Relaxed structures from a DFT study of Mn on Ga's site at the Ga core of the perfect 60° dislocation in GaAs (F-43m)

They can include metastable forms and reference structures, such as a clean host or a free molecule. Learned potentials proposed many of the starting structures, and made any amorphous part.

The defect in the dipole's cell (As288Ga287Mn, charge -1, net moment 5 μB), relaxed in r2SCAN:
576
Lattice="18.9511 -19.7375 -0.8986 22.6495 19.7375 0.508 0 0 16.0337" pbc="T T T"
As 24.829 -0.433 -0.232
As 23.002 -3.71 0.012
Ga 18.334 -2.878 -0.003
Ga 25.305 -2.874 0.015
Ga 23.177 -6.174 0.139
As 16.098 -3.752 0.086
As 20.648 -16.861 0.214
Ga 23.026 -16.026 0.208
As 23.19 -13.559 0.237
As 25.607 -10.274 0.228
Ga 20.925 -9.453 0.223
As 20.87 -6.993 0.162
As 27.959 -6.918 0.198
Ga 16.266 -6.192 0.224
As 30.343 -3.43 0.16
Ga 16.125 -16.037 0.271
As 16.277 -13.581 0.331
Ga 25.554 -12.765 0.25
Ga 18.58 -12.742 0.268
As 18.622 -10.285 0.268
Ga 27.954 -9.434 0.264
Ga 30.305 -5.979 0.253
Ga 14.069 -9.477 0.389
As 14.011 -7.055 0.392
Ga 11.643 -3.015 0.417
As 11.138 -0.64 0.386
As 11.785 -10.283 0.516
Ga 32.931 -2.752 0.473
Ga 9.473 -6.367 0.623
As 7.161 -7.048 0.727
As 9.47 -3.985 0.746
As 40.434 -0.436 0.67
As 33.514 -0.313 0.738
Ga 35.92 0.442 0.693
As 36.465 2.87 0.844
Ga 5.169 -2.856 0.877
Ga 32.138 3.984 1.022
Ga 34.445 7.048 0.967
As 5.71 -0.44 1.075
Ga 8.135 0.332 1.068
Ga 1.2 0.44 1.053
As 8.823 2.745 1.138
As 32.13 6.371 1.07
As 29.906 3.113 1.152
As 11.316 6.006 1.247
Ga 27.565 7.072 1.242
Ga 29.814 10.282 1.167
Ga 11.358 3.455 1.263
Ga 13.652 6.933 1.322
As 13.658 9.453 1.267
As 27.523 9.493 1.259
Ga 16.005 10.276 1.349
Ga 25.331 13.588 1.342
Ga 25.452 3.738 1.413
As 18.407 6.153 1.405
As 25.316 6.184 1.354
Ga 20.713 6.983 1.403
As 20.67 9.444 1.375
Ga 22.974 10.281 1.352
As 23.028 12.737 1.381
As 16.067 12.757 1.351
Ga 18.425 13.562 1.4
As 25.503 16.04 1.421
As 14.445 -0.541 1.543
As 16.254 2.837 1.46
As 23.214 2.859 1.503
Ga 18.557 3.688 1.489
As 18.638 16.025 1.464
Ga 21.003 16.862 1.474
As 21.366 -0.44 1.747
Ga 16.675 0.389 1.665
Ga 23.625 0.419 1.729
As 28.282 -0.359 1.769
As 19.514 -3.716 2.024
Ga 21.789 -2.882 1.986
As 26.605 -3.655 2.055
Ga 14.93 -2.927 2.071
Ga 28.961 -2.778 2.097
Ga 30.28 0.901 2.064
Ga 19.537 -16.025 2.226
Ga 22.04 -12.734 2.242
As 22.093 -10.268 2.228
Ga 24.423 -9.452 2.222
As 17.418 -7.013 2.228
As 24.388 -6.976 2.158
Ga 19.696 -6.171 2.158
Ga 26.718 -6.135 2.178
As 17.202 -16.884 2.263
As 19.71 -13.565 2.265
Ga 15.181 -12.729 2.349
As 29.12 -10.314 2.289
Ga 17.482 -9.46 2.277
As 31.478 -6.88 2.296
As 15.198 -10.294 2.378
Ga 12.869 -6.261 2.414
Ga 33.861 -6.118 2.448
As 12.748 -3.849 2.401
Ga 10.638 -9.518 2.543
As 34.022 -3.634 2.513
As 10.612 -7.119 2.6
Ga 36.459 -2.865 2.571
As 36.974 -0.43 2.692
Ga 39.353 0.418 2.682
Ga 6.073 -6.206 2.756
Ga 8.46 -3.093 2.792
Ga 32.584 0.728 2.784
As 6.159 -3.775 2.856
Ga 35.465 3.789 2.867
As 35.54 6.213 2.948
As 33.174 3.088 2.988
As 9.05 -0.726 3.095
As 2.274 -0.416 3.051
Ga 4.651 0.436 3.079
As 5.207 2.864 3.109
Ga 7.654 3.622 3.137
Ga 30.995 7.122 3.097
Ga 28.765 3.902 3.173
As 7.761 6.114 3.16
As 28.718 6.311 3.232
Ga 10.141 6.896 3.23
As 30.963 9.523 3.151
As 12.669 2.708 3.306
As 24.114 9.454 3.348
Ga 12.491 10.329 3.252
Ga 26.395 10.303 3.281
As 26.426 12.74 3.329
Ga 13.144 0.237 3.424
As 26.602 2.91 3.425
Ga 14.989 3.64 3.42
As 14.88 6.126 3.35
As 21.885 6.158 3.412
Ga 17.209 6.966 3.397
Ga 24.164 7.004 3.362
As 17.182 9.441 3.361
Ga 19.511 10.264 3.381
As 19.575 12.729 3.399
Ga 21.903 13.563 3.397
Ga 24.437 16.888 3.444
As 19.768 2.857 3.518
Ga 22.043 3.702 3.492
As 22.106 16.021 3.465
As 17.899 -0.444 3.717
Ga 20.16 0.411 3.71
Ga 27.053 0.491 3.725
As 24.828 -0.434 3.777
As 23.015 -3.708 4.016
Ga 18.33 -2.879 4.004
Ga 25.325 -2.873 4.017
Ga 23.18 -6.172 4.146
As 16.095 -3.753 4.093
As 20.646 -16.861 4.222
Ga 23.025 -16.026 4.217
As 23.19 -13.559 4.245
As 25.608 -10.274 4.237
Ga 20.927 -9.453 4.23
As 20.872 -6.992 4.17
As 27.96 -6.918 4.208
Ga 16.265 -6.193 4.232
As 30.337 -3.434 4.189
Ga 16.123 -16.038 4.281
As 16.276 -13.582 4.339
Ga 25.555 -12.764 4.259
Ga 18.579 -12.742 4.276
As 18.622 -10.286 4.276
Ga 27.955 -9.436 4.274
Ga 30.306 -5.989 4.273
Ga 14.067 -9.479 4.397
As 14.009 -7.057 4.4
Ga 11.643 -3.015 4.426
As 11.138 -0.64 4.395
As 11.783 -10.288 4.523
Ga 32.883 -2.74 4.502
Ga 9.473 -6.367 4.632
As 7.16 -7.046 4.737
As 40.428 -0.437 4.678
Ga 35.915 0.441 4.709
As 9.47 -3.984 4.755
As 33.502 -0.316 4.754
Ga 5.172 -2.856 4.887
As 36.462 2.868 4.852
Ga 32.141 3.967 5.023
Ga 34.444 7.043 4.974
As 5.712 -0.44 5.084
Ga 8.136 0.332 5.077
Ga 1.198 0.44 5.06
As 8.824 2.745 5.147
As 32.131 6.358 5.074
As 29.906 3.107 5.159
Ga 29.812 10.284 5.177
Ga 11.359 3.454 5.272
As 11.317 6.005 5.256
Ga 13.653 6.928 5.332
Ga 27.564 7.071 5.255
As 13.658 9.448 5.279
As 27.523 9.492 5.27
Ga 25.451 3.737 5.425
As 18.409 6.149 5.414
As 25.316 6.184 5.364
Ga 20.714 6.981 5.412
As 20.672 9.441 5.385
Ga 16.005 10.273 5.354
Ga 22.976 10.279 5.361
As 23.031 12.735 5.39
As 16.066 12.759 5.359
Ga 18.426 13.557 5.406
Ga 25.333 13.587 5.351
As 25.509 16.039 5.431
As 16.254 2.836 5.468
As 23.214 2.858 5.513
Ga 18.558 3.685 5.498
As 18.627 16.022 5.471
Ga 20.999 16.862 5.478
As 14.445 -0.542 5.551
Ga 16.674 0.388 5.673
Ga 23.625 0.418 5.739
As 21.365 -0.44 5.755
As 28.279 -0.363 5.783
As 19.513 -3.717 6.028
Ga 21.788 -2.883 5.986
As 26.603 -3.657 6.065
Ga 14.93 -2.927 6.08
Ga 28.958 -2.78 6.134
Ga 30.276 0.898 6.082
Ga 19.535 -16.025 6.234
Ga 22.039 -12.735 6.25
As 22.092 -10.269 6.237
Ga 24.423 -9.453 6.231
As 17.418 -7.014 6.235
As 24.387 -6.977 6.165
Ga 19.695 -6.171 6.165
Ga 26.716 -6.137 6.189
As 17.2 -16.885 6.273
As 19.709 -13.566 6.273
As 29.119 -10.316 6.299
Ga 17.481 -9.46 6.285
As 31.477 -6.884 6.312
Ga 15.18 -12.73 6.358
As 15.197 -10.295 6.385
Ga 12.868 -6.263 6.422
As 12.748 -3.85 6.409
Ga 33.859 -6.121 6.461
As 34.016 -3.637 6.506
Ga 10.638 -9.519 6.55
As 10.612 -7.121 6.608
Ga 36.454 -2.866 6.583
As 36.966 -0.431 6.706
Ga 39.348 0.417 6.692
Ga 6.073 -6.206 6.766
Ga 8.46 -3.093 6.802
Ga 32.577 0.725 6.812
As 6.159 -3.775 6.867
Ga 35.465 3.787 6.879
As 33.173 3.085 6.996
As 35.539 6.211 6.956
As 9.049 -0.726 7.104
As 2.272 -0.416 7.058
Ga 4.649 0.436 7.086
As 5.206 2.864 7.117
Ga 7.654 3.621 7.146
Ga 30.995 7.117 7.101
Ga 28.77 3.893 7.188
As 7.761 6.113 7.169
As 28.72 6.304 7.241
Ga 10.14 6.894 7.239
As 30.963 9.519 7.157
As 12.669 2.707 7.314
Ga 12.49 10.325 7.263
Ga 26.394 10.304 7.29
As 26.426 12.74 7.339
Ga 13.145 0.236 7.433
As 26.603 2.907 7.435
Ga 14.989 3.639 7.429
As 14.88 6.124 7.36
As 21.885 6.158 7.421
Ga 17.21 6.964 7.403
Ga 24.164 7.004 7.372
As 17.183 9.438 7.366
As 24.114 9.454 7.358
Ga 19.511 10.264 7.388
As 19.574 12.728 7.407
Ga 21.902 13.563 7.403
Ga 24.435 16.888 7.449
As 19.768 2.857 7.528
Ga 22.043 3.701 7.502
As 22.103 16.021 7.47
As 17.899 -0.445 7.725
Ga 20.16 0.41 7.719
Ga 27.056 0.489 7.743
As 24.827 -0.434 7.785
As 23 -3.711 8.018
Ga 18.333 -2.879 8.012
Ga 25.303 -2.876 8.017
As 16.098 -3.753 8.101
As 20.646 -16.862 8.229
Ga 23.024 -16.027 8.225
As 25.606 -10.276 8.245
Ga 20.924 -9.455 8.238
As 20.868 -6.994 8.177
As 27.956 -6.921 8.218
Ga 16.266 -6.193 8.24
Ga 23.174 -6.175 8.152
As 30.332 -3.435 8.209
Ga 16.122 -16.038 8.292
As 16.275 -13.582 8.347
As 23.189 -13.56 8.253
Ga 25.553 -12.766 8.267
Ga 18.578 -12.743 8.285
As 18.621 -10.287 8.284
Ga 27.953 -9.438 8.284
Ga 30.301 -5.985 8.288
Ga 14.067 -9.479 8.405
As 14.01 -7.057 8.408
Ga 11.644 -3.016 8.435
As 11.139 -0.641 8.403
As 11.783 -10.287 8.531
Ga 32.916 -2.765 8.533
Ga 9.473 -6.368 8.64
As 7.161 -7.048 8.745
As 40.427 -0.438 8.686
Ga 35.909 0.44 8.73
As 9.471 -3.985 8.764
As 33.499 -0.321 8.777
Ga 5.169 -2.856 8.896
As 36.462 2.867 8.863
Ga 32.137 3.97 9.029
Ga 34.443 7.043 8.982
As 5.709 -0.44 9.093
Ga 8.134 0.332 9.086
Ga 1.195 0.439 9.067
As 32.129 6.36 9.08
As 8.823 2.744 9.155
As 29.912 3.084 9.17
Ga 29.813 10.282 9.184
Ga 11.358 3.454 9.28
As 11.316 6.004 9.264
Ga 13.652 6.929 9.341
Ga 27.565 7.071 9.261
As 13.657 9.448 9.289
As 27.523 9.492 9.277
Ga 25.452 3.738 9.433
As 18.407 6.152 9.424
As 25.316 6.184 9.372
Ga 20.713 6.983 9.42
As 20.67 9.443 9.394
Ga 16.006 10.269 9.359
Ga 22.974 10.281 9.37
As 16.068 12.748 9.363
As 23.028 12.737 9.4
Ga 18.424 13.56 9.412
Ga 25.331 13.588 9.36
As 25.504 16.04 9.44
As 16.254 2.837 9.477
As 23.214 2.858 9.521
Ga 18.557 3.687 9.507
As 18.629 16.024 9.479
Ga 20.996 16.861 9.482
As 14.446 -0.542 9.56
Ga 16.675 0.388 9.682
Ga 23.624 0.417 9.747
As 21.365 -0.441 9.764
As 28.286 -0.369 9.791
As 19.514 -3.716 10.038
Ga 21.789 -2.883 9.997
As 26.562 -3.667 10.056
Ga 14.931 -2.927 10.088
Ga 28.899 -2.809 10.134
Ga 30.298 0.877 10.122
Ga 19.534 -16.027 10.242
As 22.088 -10.273 10.245
Ga 24.417 -9.459 10.238
As 17.418 -7.013 10.244
As 24.377 -6.984 10.172
Ga 19.696 -6.171 10.174
Ga 26.703 -6.145 10.194
As 17.201 -16.888 10.281
As 19.708 -13.567 10.281
Ga 22.037 -12.738 10.258
As 29.119 -10.316 10.307
Ga 17.482 -9.459 10.294
As 31.479 -6.877 10.321
Ga 15.182 -12.727 10.366
As 15.199 -10.293 10.394
Ga 12.869 -6.263 10.43
As 12.749 -3.85 10.418
Ga 33.869 -6.095 10.451
As 34.012 -3.641 10.541
Ga 10.638 -9.52 10.559
As 10.613 -7.121 10.617
Ga 36.42 -2.877 10.58
As 36.968 -0.437 10.72
Ga 39.341 0.413 10.698
Ga 6.073 -6.207 10.773
Ga 8.46 -3.093 10.81
As 6.158 -3.775 10.874
Ga 32.609 0.727 10.862
Ga 35.466 3.793 10.888
As 33.174 3.099 10.999
As 35.541 6.216 10.964
As 9.049 -0.726 11.112
As 2.27 -0.416 11.066
Ga 4.647 0.436 11.095
As 5.205 2.863 11.125
Ga 30.996 7.117 11.109
Ga 7.653 3.621 11.154
Ga 28.772 3.894 11.187
As 7.76 6.112 11.177
As 28.72 6.304 11.246
Ga 10.14 6.895 11.247
As 30.964 9.519 11.165
As 12.669 2.708 11.323
Ga 12.488 10.336 11.271
Ga 26.394 10.304 11.297
As 26.425 12.74 11.347
Ga 13.145 0.237 11.441
As 26.604 2.908 11.441
Ga 14.989 3.641 11.438
As 14.879 6.126 11.369
As 21.885 6.159 11.429
Ga 17.208 6.971 11.414
Ga 24.164 7.005 11.379
As 17.179 9.447 11.378
As 24.113 9.455 11.366
Ga 19.508 10.268 11.397
As 19.57 12.732 11.417
Ga 21.897 13.565 11.413
As 19.768 2.858 11.537
Ga 22.043 3.702 11.509
As 22.096 16.023 11.48
Ga 24.429 16.888 11.459
As 17.899 -0.444 11.734
Ga 20.16 0.41 11.727
Ga 27.057 0.489 11.741
As 24.829 -0.435 11.793
As 23.003 -3.71 12.032
Ga 18.334 -2.879 12.021
Ga 25.308 -2.876 12.032
As 16.098 -3.752 12.11
As 20.644 -16.863 12.238
Ga 23.022 -16.029 12.233
Ga 20.926 -9.453 12.247
As 20.869 -6.993 12.186
As 27.937 -6.94 12.223
Ga 16.266 -6.193 12.249
Ga 23.176 -6.174 12.162
As 30.233 -3.46 12.17
Ga 16.132 -16.028 12.3
As 23.186 -13.563 12.262
Ga 25.549 -12.771 12.276
Ga 18.582 -12.739 12.293
As 18.623 -10.283 12.293
As 25.598 -10.284 12.253
Ga 27.942 -9.447 12.291
Ga 30.261 -5.98 12.278
As 16.28 -13.575 12.356
Ga 14.068 -9.478 12.414
As 14.011 -7.056 12.417
Ga 11.644 -3.016 12.443
As 11.139 -0.641 12.41
As 11.784 -10.286 12.54
Mn 32.734 -2.713 12.518
Ga 9.473 -6.368 12.648
As 40.426 -0.438 12.693
Ga 35.917 0.477 12.734
As 7.161 -7.048 12.753
As 9.471 -3.985 12.771
As 33.577 -0.308 12.808
Ga 5.168 -2.856 12.903
As 36.477 2.889 12.873
Ga 32.141 3.973 13.039
Ga 34.444 7.045 12.991
As 5.709 -0.44 13.1
Ga 8.134 0.332 13.094
Ga 1.193 0.438 13.076
As 32.13 6.363 13.09
As 8.823 2.745 13.163
As 29.909 3.098 13.175
Ga 29.814 10.282 13.192
Ga 11.358 3.456 13.288
As 11.317 6.007 13.273
Ga 13.652 6.934 13.349
Ga 27.566 7.071 13.267
As 13.658 9.454 13.296
As 27.523 9.492 13.285
Ga 25.452 3.738 13.438
As 18.407 6.153 13.431
As 25.316 6.185 13.379
Ga 20.713 6.984 13.428
As 20.669 9.445 13.402
Ga 16.002 10.29 13.372
Ga 22.973 10.282 13.378
As 23.027 12.738 13.407
As 16.058 12.772 13.377
Ga 18.417 13.567 13.423
Ga 25.33 13.588 13.367
As 25.503 16.04 13.447
As 16.254 2.837 13.485
As 23.215 2.858 13.529
Ga 18.557 3.688 13.515
As 18.613 16.029 13.486
Ga 20.983 16.861 13.493
As 14.446 -0.541 13.568
Ga 16.675 0.388 13.691
As 21.366 -0.44 13.772
As 28.289 -0.364 13.792
Ga 23.625 0.418 13.754
As 19.515 -3.716 14.048
Ga 21.79 -2.882 14.008
As 26.567 -3.664 14.09
Ga 14.931 -2.927 14.097
Ga 28.909 -2.801 14.115
Ga 30.304 0.882 14.09
Ga 24.419 -9.457 14.248
As 24.38 -6.982 14.184
Ga 19.696 -6.17 14.183
Ga 26.707 -6.143 14.204
As 17.205 -16.885 14.289
Ga 19.537 -16.026 14.252
As 19.71 -13.566 14.29
Ga 22.038 -12.737 14.267
As 22.089 -10.271 14.254
As 29.121 -10.312 14.313
Ga 17.483 -9.458 14.303
As 17.419 -7.012 14.253
As 31.481 -6.864 14.312
Ga 15.184 -12.725 14.375
As 15.2 -10.291 14.403
Ga 12.869 -6.262 14.439
As 12.749 -3.849 14.426
Ga 33.869 -6.074 14.485
As 34.038 -3.608 14.508
Ga 10.639 -9.519 14.567
As 10.613 -7.12 14.625
Ga 36.439 -2.872 14.612
As 36.983 -0.432 14.715
Ga 39.351 0.415 14.71
Ga 6.073 -6.206 14.781
Ga 8.46 -3.093 14.818
Ga 32.62 0.757 14.799
As 6.158 -3.775 14.881
Ga 35.467 3.798 14.896
As 33.172 3.116 15.024
As 35.542 6.221 14.975
As 9.049 -0.726 15.12
As 2.271 -0.416 15.074
Ga 4.648 0.436 15.103
As 5.205 2.863 15.133
Ga 30.996 7.118 15.118
Ga 7.653 3.622 15.162
Ga 28.769 3.897 15.193
As 7.761 6.113 15.185
As 30.964 9.52 15.174
As 12.669 2.708 15.331
As 28.72 6.307 15.255
Ga 10.141 6.898 15.256
Ga 12.49 10.345 15.275
Ga 26.394 10.304 15.305
Ga 13.145 0.238 15.449
As 26.603 2.909 15.448
Ga 14.989 3.641 15.446
As 14.88 6.127 15.376
As 21.885 6.159 15.437
Ga 17.208 6.972 15.421
Ga 24.164 7.005 15.387
As 17.179 9.447 15.384
As 24.114 9.455 15.374
Ga 19.508 10.269 15.406
As 19.57 12.733 15.423
As 26.426 12.74 15.354
Ga 21.898 13.566 15.421
As 19.768 2.858 15.544
Ga 22.044 3.703 15.517
As 22.096 16.024 15.486
Ga 24.429 16.888 15.467
As 17.899 -0.444 15.743
Ga 20.161 0.411 15.736
Ga 27.056 0.491 15.741
